According to PBEsol + Landauer transport, the (31-41) TB in hcp-Hf (remark: the same calculation in r2SCAN missed its lab check) has a resistance-area product of 2.82 fΩ m², a mean probability of electron backscattering at the interface of 59.6 % and a Landauer conductance per unit area of 0.2116 ×10¹⁵ S/m².